First-principles data

According to DFT-HSE06, Sn on Si's site in free-standing monolayer WSi2N4 has a thermodynamically stable charge state with the Fermi level at mid-gap of -1 e, a most positive stable charge state of 0.00 e and a most negative thermodynamically stable charge of -2 e.

At the ωB97M-V//r2SCAN+rVV10 level, the reaction La* + 3 F* + pyridine(g) → La vacancy + LaF3(py)(g) (py = pyridine) at a top La atom (originally bonded to 9 F) on LaF3(0001) (1.33 nm² cell) (remark: not checked against measurements) shows an overall reaction energy, normalised to the number of atoms removed of 5.40 eV.

According to transition-state theory on RPBE//r2SCAN+rVV10, the etch step CF4(g) → CF3 (on 1 O and 1 Sr) + F (on 4 Sr and 1 Ti) (CF4 breaking its C-F bond) on pristine tetragonal SrTiO$_3$(001) with SrO termination (1.21 nm² cell) (remark: not checked against measurements) has a log10 of the rate in s⁻¹ at which a free site reacts over the barrier with the gas at 1 Torr, 25 °C of -29.4, a log10 of the rate in s⁻¹ at which a free site reacts over the barrier with the gas at 1 Torr, 250 °C of -15.8 and a log10 of the rate in s⁻¹ at which a free site reacts over the barrier with the gas at 1 Torr, 600 °C of -8.2.

At the rev-vdW-DF2 level, SiBrN(CH$_3$)$_2$(a) → N(CH$_3$)$_2$(a) + SiBr(a) at the Si-terminated Mo$_3$Si(110) surface shows a length of the breaking N-Si bond in the transition state of 2.82 Å, a ν‡ (magnitude of the imaginary frequency, fixed slab) of 124 cm^-1, a q$_{ads}$(TS), net Bader charge of -0.84 e and a ZPE correction to E$_a$,fwd of -0.06 eV.

At the RPBE//rev-vdW-DF2 level, SiHBr$_3$/HfSi(210) (Si termination, lattice parameters b < c < a) (remark: the same calculation in rev-vdW-DF2 missed its lab check on binding energies; some starts fell apart, so it may be short-lived) shows a harmonic Gibbs free energy of adsorption at 10 Pa and 200 °C of 0.50 eV, a harmonic Gibbs free energy of adsorption at 10 Pa and 300 °C of 0.76 eV and a harmonic Gibbs free energy of adsorption at 10 Pa and 400 °C of 1.01 eV.

At the r2SCAN-D4//ωB97X-D3(BJ) level, the gas-phase dissociation HMe-amd → CH3NCCH3 + NHMe (parent molecule: N,N'-dimethylacetamidine) (remark: not checked against measurements) shows a bond cleavage energy at 0 K of 3.63 eV.

According to DFT-HSE06, Co incorporated on the Hf sublattice in monoclinic hafnia (charge 0, spin 5/2, about C1 symmetry, nucleus: O with 1 Co at 2.06 Å and 3 Hf at 2.12 to 2.22 Å, 2.06 Å from the atom with the most spin) (remark: a lower, rearranged state exists) has a PAW-sphere p spin population of the atom of 0.072 electrons.

At the harmonic transition-state theory on rev-vdW-DF2 level, TiH(NH$_2$)F(ads) → Ti(NH$_2$)F(ads) + H(ads) on TiN(100) with mixed N/Ti termination (remark: this method missed its lab check on barriers) shows a log10 k$_f$(200 °C) in s⁻¹ of 1.2, a log10 k$_f$(300 °C) in s⁻¹ of 3.3, a log10 k$_f$(400 °C) in s⁻¹ of 4.8 and a lg(k$_{rev}$/s⁻¹) at 300 °C, site-normalised, unit coverages of 10.1.

According to DFT-r2SCAN, an O atom (bonded to 2 In and 1 Zn at 1.95 to 2.13 Å) in amorphous In-Zn-O with In:Zn = 1:2 (defect-free, quenched sample 1) (remark: such values missed their lab check; a learned potential made the glass) has a ¹⁷O quadrupolar coupling constant C_Q of 3.92 MHz and an electric-field-gradient (EFG) asymmetry η of 0.48.

At the r2SCAN+rVV10 level, the band of the antisymmetric C-H stretch of CH3 bonded to O (16 modes per cell) on low-cristobalite SiO$_2$(101) (OCH$_3$ coverage: 4.9 nm⁻²) (1.6 nm² cell) (remark: not checked against measurements) shows an infrared intensity I$_⊥$ (per cell, field perpendicular to the surface plane) of 84 km/mol.

According to DFT-r2SCAN, an O atom (neighbours In at 2.07 Å (which has 5 O), In at 2.09 Å (4 O), In at 2.20 Å (6 O); 2.55 Å from the defect) at an O vacancy holding one H (charge +1; as H on metal; the missing O was bonded to 3 In; nearest metals In at 2.1 Å, In at 2.2 Å, In at 2.4 Å, In at 3.1 Å and In at 3.2 Å) in amorphous In-Ga-Zn oxide (In:Ga:Zn = 4:2:3) (remark: such values missed their lab check; a learned potential made the glass) has a ¹⁷O quadrupolar coupling constant C_Q of 6.38 MHz and an electric-field-gradient (EFG) asymmetry η of 0.67.

At the ωB97M-V//ωB97X-D3(BJ) level, gaseous Te(SiMe3) (name: (trimethylsilyl)tellurium) shows a Te 5p contribution to the orbital occupied by the extra electron at the optimized anion geometry of 92 % and an excess-electron orbital RMS radius (optimised anion) of 1.8 Å.

At the DD-r2SCAN level, Al incorporated on the Ga sublattice complexed with a vacancy on the O sublattice in IGZO [P2/m, No. 10] (with its cations ordered, on the O site with 1 Ga + 3 In neighbours at a mean 2.15 Å, net spin 1 μB at charge +1 and 0 μB at charge 0, in a metastable form at charge 0) (remark: one charge is never the lowest (negative U); the pair isn't bound at some charges; such values missed their lab check) shows a lattice relaxation energy in charge state +1, starting from the relaxed structure of charge state 0 of 1.04 eV, a Huang–Rhys factor for lattice relaxation after the charge-state change 0 → +1, evaluated in charge state +1 of 42, an effective phonon energy ħΩ in charge state +1, along the +1/0 configuration coordinate of 20 meV, a lattice relaxation energy in charge state 0, starting from the relaxed structure of charge state +1 of 0.77 eV, a Huang–Rhys factor for lattice relaxation after the charge-state change +1 → 0, evaluated in charge state 0 of 28 and an effective phonon energy ħΩ in charge state 0, along the +1/0 configuration coordinate of 21 meV.

According to r2SCAN with a full core hole, an O atom (neighbours Ga at 1.87 Å (which has 5 O), Zn at 1.97 Å (3 O), Zn at 2.04 Å (4 O), In at 2.40 Å (6 O); 2.4 Å from the defect) at an O vacancy (charge 0; the missing O was bonded to 1 Ga and 3 Zn; nearest metals Zn at 1.5 Å, Zn at 1.6 Å, Zn at 1.6 Å, Ga at 2.7 Å and In at 3.5 Å) in amorphous In-Ga-Zn oxide (In:Ga:Zn = 1:2:1) (1 eV broadening, energy scale calibrated to ZnO's measured peak) (remark: such values missed their lab check; a learned potential made the glass) has an O K-edge absorption onset at a cross section of 0.25 Mb of 532.36 eV, a centre of gravity of the oxygen K-edge X-ray absorption spectrum over 528–548 eV of 538.75 eV, a position of the 1st of 3 absorption peaks at the O K edge of 534.7 eV, a position of the 2nd of 3 oxygen K-edge absorption peaks of 539.0 eV and an energy of the 3rd of 3 peaks in the O K-edge XAS spectrum of 542.7 eV.

According to r2SCAN+rVV10, SiH3(NEt2) adsorbed on Si(100)-(2×1), with one OH and one H on each dimer, and every OH on the same side of the row (coverage 0.85 per nm², intact) has a deformation energy of the surface of 0.13 eV, an adsorbate distortion energy of 0.09 eV, an adsorbate-surface interaction energy E$_{int}$ at the adsorbed geometry of -0.88 eV and a non-local van der Waals contribution to the adsorption energy of -0.34 eV.

According to rev-vdW-DF2, CH$_3$NCH$_2$ adsorbed on Al-terminated γ-TiAl(110) has a change in zero-point energy upon adsorption of 0.02 eV, a q$_{ads}$ (Bader) of -1.54 e, a work function change upon adsorption at one adsorbate per 1.37 nm² of -0.44 eV and a wavenumber of the stiffest harmonic adsorbate mode of 2959 cm^-1.

According to RPBE//rev-vdW-DF2, the reaction Ta(N(CH3)2)5* + H* → Ta(N(CH3)2)4* + HN(CH3)2* on Si-terminated TaSi2(10-12) (remark: this method puts whole depositions too far uphill) has a reaction energy for separately adsorbed reactants and products of -0.94 eV.

At the one-shot HSE06 on r2SCAN+rVV10 orbitals and geometries level, a substrate-free ZrO$_2$ film 6 cation layers thick, cut parallel to the (100) plane of the antipolar Pbca crystal (indexed on a 10.1 × 5.3 × 5.1 Å cell, in-plane lattice relaxed, with areas as cut, bare) (remark: not checked against measurements; the k-mesh can miss a band edge) shows a mean electron affinity χ of the two faces, referenced to the bulk conduction band minimum of 3.05 eV.

At the RPBE on r2SCAN+rVV10 geometries level, one scandium atom on an unsupported, defect-free monolayer of 1T-PtS$_2$ (remark: the same calculation in r2SCAN+rVV10 missed its lab check) shows a binding energy at the most stable site, relative to the free atom (positive = bound) of 5.35 eV and an E$_{TS}$ − E$_{free}$ atom for penetration through the sheet of -3.09 eV.

According to CCSD(T)//ωB97X-D3(BJ), the gas-phase ion-pair formation e⁻ + GaMe2(iPr) → GaMe2⁺ + iPr⁻ + e⁻ (remark: not checked against measurements) has a thermodynamic threshold energy at 0 K of 9.10 eV.

At the r2SCAN-D4/SMD//B3LYP-D4 level, the oxidative reaction of H$_2$O$_2$ with the Si–H bond of the silicon model cluster Si(SiH$_3$)(OH)$_2$–H in aqueous medium (3 further explicit waters, etchant at 1 mol/L, multistep oxidation) (remark: this method missed its lab check; the change with temperature is unreliable) shows a log₁₀(k$_{TST}$/s⁻¹) per bond (80 °C, [etchant] = 1 M) of 2.1.

According to rev-vdW-DF2, the reaction SiH2F* → SiHF* + H* on Mo/Si-terminated tetragonal MoSi2(110) (remark: not checked against measurements) has a reaction energy for separately adsorbed reactants and products of -0.07 eV.

According to LAK on r2SCAN geometries, a Ga atom (bonded to 4 O; 3.40 Å from the defect) at an O vacancy holding one H (charge -1; as H on metal; the missing O was bonded to 2 Ga and 1 Zn; nearest metals Zn at 1.2 Å, Ga at 1.8 Å, Ga at 2.2 Å, Zn at 3.1 Å and Zn at 3.6 Å) in amorphous 1:3:2 indium-gallium-zinc oxide (remark: such values missed their lab check; a learned potential made the glass; metals trap two of the electrons, and in HSE06 such forms are almost never as stable as charge +1; includes a lasting rearrangement of the glass) has a ⁷¹Ga quadrupolar coupling constant C_Q of 11.8 MHz.

At the collision-limit rate theory on CCSD(T)//ωB97X-D3(BJ) level, the gas-phase ligand exchange TiBr4 + AlI3 → TiBr3I + AlBrI2 (remark: not checked against measurements; no saddle was found, and the real rate may be far lower) shows a log10 of an upper limit on the rate constant (cm³ molecule⁻¹ s⁻¹) at 100 °C in the high-pressure limit of -9.8, a log10 of an upper limit on the rate constant (cm³ molecule⁻¹ s⁻¹) at 200 °C in the high-pressure limit of -9.8, a log10 of an upper limit on the rate constant (cm³ molecule⁻¹ s⁻¹) at 300 °C in the high-pressure limit of -9.7 and a log10 of an upper limit on the rate constant (cm³ molecule⁻¹ s⁻¹) at 400 °C in the high-pressure limit of -9.7.

At the r2SCAN molecular dynamics level, the recoil ejection of Ge(SH) from the surface of Ge(100)-(2×1), with one SH and one H on each dimer, and every SH on the same side of the row (kick along the outward normal to the group Ge(SH) as a whole, which has 3 Ge-Ge bonds to the surface and whose Ge lies 2.38 Å below the highest atom, 1.28 nm² cell at 0 K) (remark: not checked against measurements) shows an estimated outward kinetic energy of the ejected Ge(SH) after a recoil of 6.926 eV of 0.21 eV and an estimated outward kinetic energy of the ejected Ge(SH) after a recoil of 7.307 eV of 0.65 eV.

According to optB88-vdW//rev-vdW-DF2, BH2Cl adsorbed on Cu(111) (remark: the same calculation in rev-vdW-DF2 missed its lab check) has a surface binding energy of the adsorbate, E$_b$ (negative if bound) of -0.91 eV and an E$_f$ [BH$_3$(g)/HCl(g)/H$_2$(g) reference] of -1.87 eV.

At the DFT-PBEsol level, wurtzite GaN with Ca on 8.33% of the cation sites and Hf on 8.33% of the cation sites (stress-free, one quasi-random Ga40Ca4Hf4N48 cell) (remark: not checked against measurements) shows a squared thickness-mode coupling factor k_t² of 3.6 %.

At the LAK level, B2 YAl (r2SCAN structure) shows a G/A (ballistic) across (001) of 0.292 ×10¹⁵ S/m², a G/A (ballistic) across (110) of 0.299 ×10¹⁵ S/m² and a G/A (ballistic) across (111) of 0.297 ×10¹⁵ S/m².

According to DFT-PBEsol, chlorine atom in place of scandium at the Σ5 [001](210) symmetric tilt grain boundary in L12 Al$_3$Sc (one solute atom per 1.12 nm²) (remark: not checked against measurements) has a change in ideal work of separation per segregant atom, Rice-Wang thermodynamic model, segregant remaining at its as-fractured site (negative if embrittling) of -2.11 eV.

At the transition-state theory on optB88-vdW//r2SCAN+rVV10 level, the reaction Ru(tmm)(CO)3 → C7H5O3Ru* + H* (by C-H scission; Ru(tmm)(CO)3 = tricarbonyl(trimethylenemethane)ruthenium) at a full inhibitor layer of butylphosphonic acid (bound by BuPO3H2 → PC4H10O3* + ½ H2; 5.9 per nm²), less one molecule per cell, on bare Mo(110) surface (1.54 nm² cell, gas at 10 Pa) (remark: not checked against measurements; from a constrained structure, not a true saddle; the final products' energy is unknown; the inhibitors move aside, over an unknown barrier; the reference layer relaxed to a lower form; with estimated vibrations) shows a log10 of the site-normalised net rate (s⁻¹) at 150 °C, parallel reactions not considered of -63.4, a log10 of the site-normalised net rate (s⁻¹) at 250 °C, parallel reactions not considered of -51.8 and a log10 of the site-normalised net rate (s⁻¹) at 350 °C, parallel reactions not considered of -44.0.

At the r2SCAN+rVV10 level, Hf substituting for Ga at the 180° domain wall on (10$\bar{1}$0) in wurtzite GaN (the zigzag inversion boundary IDB*, charge +1, one defect per 99 Å² of wall) shows a minimum Hf bond length at the lowest-energy domain-wall site of 2.01 Å, a net Bader charge of Hf at its preferred position at the wall of 2.35 e, a minimum bond length at Hf in the domain where the defect is lowest in energy of 2.03 Å and a Bader atomic charge of Hf in the domain where it is most stable of 2.34 e.

According to harmonic transition-state theory on rev-vdW-DF2, the surface reaction TaHF$_4$_ads + H_ads → TaF$_4$_ads + H$_2$_ads on Al-terminated Al$_3$Ta(110) (remark: this method missed its lab check on barriers) has a log10 of the forward rate coefficient in s⁻¹ per surface site at 200 °C, for unit coverages of the reactants of 5.7, a log10 of the forward rate coefficient in s⁻¹ per surface site at 300 °C, for unit coverages of the reactants of 7.0, a log10 of the forward rate coefficient in s⁻¹ per surface site at 400 °C, for unit coverages of the reactants of 7.9 and a lg(k$_{rev}$/s⁻¹) at 300 °C, site-normalised, unit coverages of 4.1.